{"compound": "cubic HfAl3", "space_group": "No. 221", "system": "12 GPa", "method": "LDA", "N(E) within ~0.2 eV of E_F [states/eV per atom]": 0.391, "mean carrier speed at the Fermi energy [10⁵ m/s]": 8.577}
{"compound": "tetragonal ScTiP2", "space_group": "No. 141", "system": "in the ScHfP2 lattice", "method": "GGA-PBEsol", "N(E) within ~0.2 eV of E_F [states/eV per atom]": 0.474}
{"compound": "Sc2NbZn", "space_group": "P4/mmm", "system": "-3.6% biaxial strain in the (100) plane, other dimensions held", "method": "TASK", "N(E) within ~0.2 eV of E_F [states/eV per atom]": 0.707, "mean carrier speed at the Fermi energy [10⁵ m/s]": 3.838}
{"compound": "orthorhombic NbPd2", "space_group": "No. 71", "system": "-3% (100) biaxial strain", "method": "HSE06", "N(E) within ~0.2 eV of E_F [states/eV per atom]": 0.475, "mean carrier speed at the Fermi energy [10⁵ m/s]": 5.999, "energy difference ΔE with respect to the unstrained lattice [meV per atom]": 28.16, "average in-plane stress (σ_xx + σ_yy)/2 (tensile > 0) [GPa]": -9.231}
{"compound": "rhombohedral MgSnSbBi", "space_group": "No. 160", "method": "HSE06", "N(E) within ~0.2 eV of E_F [states/eV per atom]": 0.122}
{"compound": "orthorhombic PbGe5", "space_group": "No. 44", "method": "rSCAN", "N(E) within ~0.2 eV of E_F [states/eV per atom]": 0.058}
{"compound": "WIr4Al5", "space_group": "P4/mmm", "method": "optB88-vdW", "N(E) within ~0.2 eV of E_F [states/eV per atom]": 0.441}
{"compound": "rhombohedral In3As2", "space_group": "No. 166", "method": "HSE12s", "N(E) within ~0.2 eV of E_F [states/eV per atom]": 0.234}
{"compound": "Nb2W3Ta4", "space_group": "P-3m1", "method": "GGA-PBEsol", "N(E) within ~0.2 eV of E_F [states/eV per atom]": 0.922}
{"compound": "tetragonal YCo2Si2", "space_group": "No. 139", "method": "WC", "N(E) within ~0.2 eV of E_F [states/eV per atom]": 0.570}
{"compound": "orthorhombic ZrCd2", "space_group": "No. 70", "method": "SCAN", "N(E) within ~0.2 eV of E_F [states/eV per atom]": 0.737}
{"compound": "orthorhombic MoAl2", "space_group": "No. 65", "system": "in the TaAl2 lattice", "method": "LAK", "N(E) within ~0.2 eV of E_F [states/eV per atom]": 0.653}
{"compound": "cubic Co3InN", "space_group": "No. 221", "system": "in the Co3PdN lattice", "method": "vdW-DF-cx", "N(E) within ~0.2 eV of E_F [states/eV per atom]": 0.726, "spin polarisation near the Fermi level [%]": -30.46, "largest atomic spin magnetic moment [μ_B]": 0.792}
{"compound": "tetragonal Nb2VMn3", "space_group": "No. 123", "system": "+2% (110) biaxial strain", "method": "HSE06", "N(E) within ~0.2 eV of E_F [states/eV per atom]": 0.224, "energy difference ΔE with respect to the unstrained lattice [meV per atom]": 14.43, "average in-plane stress (σ_xx + σ_yy)/2 (tensile > 0) [GPa]": 8.490}
{"compound": "orthorhombic CoIrGe2", "space_group": "No. 31", "system": "uniaxial strain ε = -1% along [010]", "method": "GGA-PBEsol", "N(E) within ~0.2 eV of E_F [states/eV per atom]": 0.785, "energy difference ΔE with respect to the unstrained lattice [meV per atom]": 0.642, "uniaxial stress (+ tensile, − compressive) [GPa]": -1.444}
{"compound": "rhombohedral TlNiF6", "space_group": "No. 148", "method": "PBEsol+U", "N(E) within ~0.2 eV of E_F [states/eV per atom]": 0.378, "spin polarisation near the Fermi level [%]": 100, "largest atomic spin magnetic moment [μ_B]": 1.214}